Formula	Space group	Case	Functional	Remark	ΔE_sub [eV]
Al1 Pt7	No. 225	Ge at the Al position (Ge_Al), 1 out of 4	HSE06	-	1.53
Na1 Se1	No. 194	Cl at the Se position (Cl_Se), 1 out of 16	SevenNet-0 (machine-learned potential)	-	-1.64
Si1 Ti1 W1	No. 62	Mg at the Ti position (Mg_Ti), 1 out of 8	r²SCAN	-	1.89
Al3 La2 Pd4 Zn1	No. 21	Ga at the Al position (Ga_Al) (4-fold site), 1 out of 9	r²SCAN	-	-0.04
Bi1 Cu1 Sr1	No. 160	Ni at the Cu position (Ni_Cu) (7-fold site), 1 out of 8	PET-OMat-S (machine-learned potential)	-	0.35
Zr5Sb4	P63/mcm	P substituting for Sb (8-fold site), 1 in 16	vdW-DF2	doubtful: it includes the strain energy of another functional's geometry	-1.88
ilmenite NiTiO3	R-3	Ir substituting for Ni, 1 in 8	r²SCAN	-	3.23
In3GaAl3P7	R3m	Sn substituting for In (site 1 of 3), 1 in 9	PBEsol	doubtful: it relaxed to a cell whose proportions differ from the given one's by over 8%	1.15
Ca1 Cu3 S3	No. 148	Ba at the Ca position (Ba_Ca), 1 out of 8	OFR2	doubtful: it includes the strain energy of another functional's geometry	0.43
ordered In₀.₂₅Ga₀.₂₅Al₀.₅P	No. 115	Pb at the Al position (Pb_Al) (site 3 of 3), 1 out of 8	HSE06	doubtful	2.80
Ca1 Ir1 Ni1 P2	No. 119	Te at the P position (Te_P), 1 out of 10	PET-OMAD-S (machine-learned potential)	-	1.44
Cd3SSe2	P31m	P substituting for Se (site 2 of 2), 1 in 12	PET-OMat-S (machine-learned potential)	-	1.61
C4 Ta1 Ti3	No. 221	B at the C position (B_C) (next to 2 Ta and 4 Ti), 1 out of 16	LDA	doubtful: it includes the strain energy of another functional's geometry	0.70
ThSi2-type YSi2	I41/amd	Ti substituting for Y, 1 in 10	PBEsol	-	1.82
ilmenite-type MgGeO₃	No. 148	Er at the Mg position (Er_Mg), 1 out of 8	PBEsol	-	0.31
AlB2-type MgB2	P6/mmm	Ag substituting for Mg, 1 in 24	LDA	doubtful: it includes the strain energy of another functional's geometry	1.74
Au2 Cu1	No. 139	Hg at the Au position (Hg_Au), 1 out of 18	r²SCAN	doubtful	0.30
Mo2 Nb1 S10 Ta2	No. 1	I at the S position (I_S) (site 5 of 10), 1 out of 20	MACE-MPA-0 (machine-learned potential)	doubtful: it includes the strain energy of another functional's geometry	0.77
Al2 La1 Ni1 Rh1	No. 67	Cu at the Rh position (Cu_Rh), 1 out of 6	PET-MAD-S 1.6 (machine-learned potential)	-	1.50
Sb4S3SeTe2	Cm	Si substituting for Sb (next to 6 Te), 1 in 12	optB86b-vdW	doubtful: it includes the strain energy of another functional's geometry	0.58
Ba3SnO	Imma	S substituting for O, 1 in 6	MACE-MPA-0 (machine-learned potential)	-	2.32
Nb3W2Mo4	P-3m1	Ag substituting for Mo (next to 4 Nb and 4 W), 1 in 16	PET-OMAD-S (machine-learned potential)	-	1.93
Au1 La1 Ni1 Sn2	No. 67	Bi at the Sn position (Bi_Sn) (5-fold site), 1 out of 12	WC	doubtful: it includes the strain energy of another functional's geometry	0.57
Ba3Ga5	P63/mmc	Y substituting for Ba (18-fold site), 1 in 12	r²SCAN	-	1.24